Calculated properties

USbTe (P4/nmm, tetragonal), neutral U vacancy (V_U), 24-atom cell, from the pure elements
functional: optPBE-vdW
remark: doubtful: it includes the strain energy of another functional's geometry
formation energy: 1.53 eV

MoO3 (P1, triclinic), neutral O vacancy (V_O) (site 9 of 12), 32-atom cell, Mo-rich
functional: hybrid DFT (HSE06)
remark: doubtful: it includes the strain energy of another functional's geometry
formation energy: 1.23 eV

W2TiVO8 (Imm2, orthorhombic), neutral native O interstitial (O_i), 36-atom cell, from the pure elements
functional: hybrid DFT (HSE06)
remark: doubtful: it includes the strain energy of another functional's geometry
formation energy: -2.75 eV

ordered Cd0.375Hg0.125Zn0.5S (Pm, monoclinic), neutral F at an interstitial site (F_i), 32-atom cell, from the pure elements
functional: hybrid DFT (HSE06)
remark: doubtful: it includes the strain energy of another functional's geometry
formation energy: -0.72 eV

ScZrCoGe2 (C2/m, monoclinic), neutral native Zr interstitial (Zr_i), 30-atom cell, from the pure elements
functional: hybrid DFT (HSE06)
remark: doubtful: it includes the strain energy of another functional's geometry
formation energy: 4.27 eV

Ti3Ru2 (P4/mmm), neutral Ti-on-Ru antisite (site 2 of 2), 40-atom cell, Ru-rich
functional: r²SCAN+SOC
remark: doubtful: it includes the strain energy of another functional's geometry
formation energy: 3.31 eV

WRu2Zn (Fm-3m, cubic), neutral Zn vacancy (V_Zn), 32-atom cell, from the pure elements
functional: vdW-DF3-opt1
remark: doubtful: it includes the strain energy of another functional's geometry
formation energy: 2.06 eV

Zr4InSiC2 (P-6m2, hexagonal), neutral Si on the In site (Si_In), 32-atom cell, from the pure elements
functional: DFT (PBEsol)
formation energy: 0.07 eV

ScHfSb (P4/nmm, tetragonal), neutral native Sc interstitial (Sc_i), 24-atom cell, from the pure elements
functional: TM
remark: doubtful: it includes the strain energy of another functional's geometry
formation energy: 2.67 eV

beta-CaB2H8 (P4_2/m, tetragonal), neutral H vacancy (V_H) (site 3 of 3), 44-atom cell, from the pure elements
functional: DFT (r2SCAN)
remark: doubtful: it includes the strain energy of another functional's geometry
formation energy: 1.88 eV

Ba2Au3InGa4 (P-4m2, tetragonal), neutral Ga on the Au site (Ga_Au) (4-fold site), 30-atom cell, from the pure elements
functional: MACE-MPA-0 (machine-learned potential)
formation energy: 0.19 eV

NbAuAl (P6_3/mmc, hexagonal), neutral Nb vacancy (V_Nb), 36-atom cell, from the pure elements
functional: MS0
remark: doubtful: it includes the strain energy of another functional's geometry
formation energy: 1.14 eV

Ti5NbIr6 (Immm), neutral Ir vacancy (next to 5 Ir, 2 Nb and 6 Ti), 24-atom cell, from the pure elements
functional: DFT (r2SCAN)
formation energy: 3.11 eV

Hf2Pt9Bi (P4/mmm, tetragonal), neutral Pt vacancy (V_Pt) (site 3 of 4), 24-atom cell, from the pure elements
functional: OFR2
remark: doubtful: it includes the strain energy of another functional's geometry
formation energy: 2.08 eV

Heusler HfCo2Ga, neutral Co on the Hf site (Co_Hf), 32-atom cell, from the pure elements
functional: DFT (r2SCAN)
formation energy: 1.57 eV

Hf2TiGeO8 (P2, monoclinic), neutral Hf vacancy (V_Hf) (site 2 of 2), 36-atom cell, from the pure elements
functional: PET-OMat-S+D3(BJ) (machine-learned potential)
formation energy: 15.77 eV

ordered Ta0.125Nb0.875 (I4/mmm, tetragonal), neutral Ta vacancy (V_Ta), 32-atom cell, Ta-rich
functional: hybrid DFT (HSE06)
remark: doubtful: it includes the strain energy of another functional's geometry
formation energy: 3.14 eV

Hf3ZrC2S2 (P3m1), neutral Hf vacancy (site 2 of 3), 32-atom cell, from the pure elements
functional: DFT (PBEsol)
formation energy: 4.62 eV

Ca3Cu4Si2 (C2/m, monoclinic), neutral Si on the Cu site (Si_Cu) (next to 2 Cu and 1 Si), 27-atom cell, from the pure elements
functional: DFT (PBEsol)
formation energy: -0.97 eV

Fr2WF6 (Fm-3m), neutral Fr interstitial, 36-atom cell, from the pure elements
functional: DFT (r2SCAN)
formation energy: 0.16 eV

MgIr4Zn2Ga (P4/mmm), neutral Zn vacancy (site 2 of 2), 32-atom cell, from the pure elements
functional: DFT (r2SCAN)
formation energy: 3.47 eV

Pb7SeTe6 (I4/mmm, tetragonal), neutral Te vacancy (V_Te) (site 3 of 3), 28-atom cell, from the pure elements
functional: hybrid DFT (HSE06)
remark: doubtful: it includes the strain energy of another functional's geometry
formation energy: 1.83 eV

1T-PtSe2, neutral O at an interstitial site (O_i), 27-atom cell, Se-rich
functional: vdW-DF-C09
remark: doubtful: it includes the strain energy of another functional's geometry
formation energy: 0.07 eV

Ge4SeTe3 (Cm), neutral Te vacancy (site 1 of 3), 32-atom cell, from the pure elements
functional: hybrid DFT (HSE06)
remark: doubtful: it includes the strain energy of another functional's geometry
formation energy: 2.08 eV